Computed values

Calculations on ZnMoO4 (space group P2/c) with r2SCAN meta-GGA yield a shear modulus μ of 37.7 GPa, an elastic modulus of 104 GPa, a Poisson's coefficient ν of 0.38, a mass density of 5.72 g/cc, a bulk modulus of 144 GPa and a universal anisotropy index (5G_V/G_R + K_V/K_R − 6) of 4.7. In the lab, ZnMoO4 (P-1) shows a density of 4.34 g/cm³. With r2SCAN meta-GGA, we obtain for In2Nb3Cl9 (space group C2/m, monoclinic) a shear modulus μ of 5.3 GPa, an elastic modulus of 14.0 GPa, a Poisson's coefficient ν of 0.32, a mass density of 3.74 g/cc, a bulk modulus of 12.5 GPa and a universal anisotropy index (5G_V/G_R + K_V/K_R − 6) of 2.6. With r2SCAN meta-GGA, we obtain for BaGd2O4 (space group Pnma) a shear modulus μ of 57.4 GPa, an elastic modulus of 148 GPa, a Poisson's coefficient ν of 0.29, a mass density of 7.58 g/cc, a bulk modulus of 115 GPa and a universal anisotropy index (5G_V/G_R + K_V/K_R − 6) of 0.12. Calculations on LaAuSb (space group P63/mmc, hexagonal) with r2SCAN+rVV10 yield a shear modulus μ of 38.8 GPa, an elastic modulus of 99.0 GPa, a Poisson's coefficient ν of 0.28, a mass density of 9.50 g/cc, a bulk modulus of 72.3 GPa and a universal anisotropy index (5G_V/G_R + K_V/K_R − 6) of 0.28. Calculations on Ca3PdAl3 (space group C2/m, monoclinic) with r2SCAN meta-GGA yield a shear modulus μ of 22.5 GPa, an elastic modulus of 57.8 GPa, a Poisson's coefficient ν of 0.29, a mass density of 2.92 g/cc, a bulk modulus of 43.7 GPa and a universal anisotropy index (5G_V/G_R + K_V/K_R − 6) of 1.4. Calculations on Sc4ZrN4 (space group I4/m, tetragonal) with r2SCAN meta-GGA yield a shear modulus μ of 125 GPa, an elastic modulus of 303 GPa, a Poisson's coefficient ν of 0.21, a mass density of 4.67 g/cc, a bulk modulus of 177 GPa and a universal anisotropy index (5G_V/G_R + K_V/K_R − 6) of 0.02. With r2SCAN+U, we obtain for marinite Li2Fe(SO4)2 a shear modulus μ of 28.4 GPa, an elastic modulus of 71.3 GPa, a Poisson's coefficient ν of 0.26, a mass density of 2.83 g/cc, a bulk modulus of 48.0 GPa and a universal anisotropy index (5G_V/G_R + K_V/K_R − 6) of 0.35. Calculations on LaMgTe2 (space group Amm2) with r2SCAN+rVV10 yield a shear modulus μ of 25.2 GPa, an elastic modulus of 64.0 GPa, a Poisson's coefficient ν of 0.27, a mass density of 5.71 g/cc, a bulk modulus of 42.7 GPa and a universal anisotropy index (5G_V/G_R + K_V/K_R − 6) of 1.4. Calculations on Sc4As2PSe (space group P2/m, monoclinic) with r2SCAN meta-GGA yield a shear modulus μ of 65.4 GPa, an elastic modulus of 159 GPa, a Poisson's coefficient ν of 0.22, a mass density of 4.56 g/cc, a bulk modulus of 94.3 GPa and a universal anisotropy index (5G_V/G_R + K_V/K_R − 6) of 0.33. Calculations on Gd7RuI12 (space group R-3, rhombohedral) with r2SCAN+rVV10 yield a shear modulus μ of 14.4 GPa, an elastic modulus of 35.9 GPa, a Poisson's coefficient ν of 0.24, a mass density of 6.13 g/cc, a bulk modulus of 23.4 GPa and a universal anisotropy index (5G_V/G_R + K_V/K_R − 6) of 0.21. Calculations on ScNb6Sn6 (space group P6/mmm) with r2SCAN meta-GGA yield a shear modulus μ of 77.7 GPa, an elastic modulus of 192 GPa, a Poisson's coefficient ν of 0.24, a mass density of 7.92 g/cc, a bulk modulus of 121 GPa and a universal anisotropy index (5G_V/G_R + K_V/K_R − 6) of 0.05. With r2SCAN meta-GGA, we obtain for Ca2FeRhSn4 (space group Amm2, orthorhombic) a shear modulus μ of 33.1 GPa, an elastic modulus of 84.9 GPa, a Poisson's coefficient ν of 0.28, a mass density of 6.59 g/cc, a bulk modulus of 63.1 GPa and a universal anisotropy index (5G_V/G_R + K_V/K_R − 6) of 0.88. With r2SCAN meta-GGA, we obtain for YbHgSn (space group P63mc, hexagonal) a shear modulus μ of 25.3 GPa, an elastic modulus of 65.6 GPa, a Poisson's coefficient ν of 0.30, a mass density of 10.6 g/cc, a bulk modulus of 52.6 GPa and a universal anisotropy index (5G_V/G_R + K_V/K_R − 6) of 0.91. Calculations on ZnSb2O6 (space group P42/mnm, tetragonal) with r2SCAN meta-GGA yield a shear modulus μ of 96.4 GPa, an elastic modulus of 249 GPa, a Poisson's coefficient ν of 0.29, a mass density of 6.60 g/cc, a bulk modulus of 193 GPa and a universal anisotropy index (5G_V/G_R + K_V/K_R − 6) of 1.2. When it is measured, the density is 6.73 g/cm³ (ordoñezite, calculated from X-ray cell). With r2SCAN meta-GGA, we obtain for Zr2IrGa8 (space group P4/mmm) a shear modulus μ of 47.7 GPa, an elastic modulus of 126 GPa, a Poisson's coefficient ν of 0.32, a mass density of 8.24 g/cc, a bulk modulus of 114 GPa and a universal anisotropy index (5G_V/G_R + K_V/K_R − 6) of 0.12. Calculations on Na4ScSbO6 (space group C2) with r2SCAN meta-GGA yield a shear modulus μ of 60.8 GPa, an elastic modulus of 149 GPa, a Poisson's coefficient ν of 0.23, a mass density of 4.14 g/cc, a bulk modulus of 90.0 GPa and a universal anisotropy index (5G_V/G_R + K_V/K_R − 6) of 0.53. Calculations on SrCa2YRh (space group P4/mmm, tetragonal) with r2SCAN meta-GGA yield a shear modulus μ of 18.0 GPa, an elastic modulus of 45.8 GPa, a Poisson's coefficient ν of 0.28, a mass density of 3.40 g/cc, a bulk modulus of 33.4 GPa and a universal anisotropy index (5G_V/G_R + K_V/K_R − 6) of 0.43. With r2SCAN meta-GGA, we obtain for Sc3GaAl (space group Cmcm, orthorhombic) a shear modulus μ of 40.6 GPa, an elastic modulus of 103 GPa, a Poisson's coefficient ν of 0.27, a mass density of 3.82 g/cc, a bulk modulus of 75.2 GPa and a universal anisotropy index (5G_V/G_R + K_V/K_R − 6) of 5.1. Calculations on La2Nb2N3 (space group C2/m, monoclinic) with r2SCAN meta-GGA yield a shear modulus μ of 77.6 GPa, an elastic modulus of 196 GPa, a Poisson's coefficient ν of 0.26, a mass density of 7.29 g/cc, a bulk modulus of 136 GPa and a universal anisotropy index (5G_V/G_R + K_V/K_R − 6) of 0.24. With r2SCAN meta-GGA, we obtain for Ca4YO(BO3)3 (space group Cm, monoclinic) a shear modulus μ of 45.1 GPa, an elastic modulus of 119 GPa, a Poisson's coefficient ν of 0.32, a mass density of 3.29 g/cc, a bulk modulus of 109 GPa and a universal anisotropy index (5G_V/G_R + K_V/K_R − 6) of 0.38. In experiments on Ca4YO(BO3)3 (Cm), the density is 3.269 g/cm³. With r2SCAN+U+rVV10, we obtain for CsNiI3 (space group P63/mmc, hexagonal) a shear modulus μ of 7.3 GPa, an elastic modulus of 19.2 GPa, a Poisson's coefficient ν of 0.31, a mass density of 5.14 g/cc, a bulk modulus of 16.9 GPa and a universal anisotropy index (5G_V/G_R + K_V/K_R − 6) of 2.9. Calculations on CsAsOF4 (space group P21/c, monoclinic) with r2SCAN meta-GGA yield a shear modulus μ of 8.7 GPa, an elastic modulus of 22.6 GPa, a Poisson's coefficient ν of 0.30, a mass density of 4.21 g/cc, a bulk modulus of 18.1 GPa and a universal anisotropy index (5G_V/G_R + K_V/K_R − 6) of 1.3. With r2SCAN meta-GGA, we obtain for BaPr2ZnS5 (space group I4/mcm, tetragonal) a shear modulus μ of 36.4 GPa, an elastic modulus of 92.3 GPa, a Poisson's coefficient ν of 0.27, a mass density of 4.96 g/cc, a bulk modulus of 65.8 GPa and a universal anisotropy index (5G_V/G_R + K_V/K_R − 6) of 0.06. With r2SCAN meta-GGA, we obtain for Sc5Ni4Al (space group P4/mmm, tetragonal) a shear modulus μ of 47.6 GPa, an elastic modulus of 124 GPa, a Poisson's coefficient ν of 0.31, a mass density of 4.94 g/cc, a bulk modulus of 107 GPa and a universal anisotropy index (5G_V/G_R + K_V/K_R − 6) of 0.29.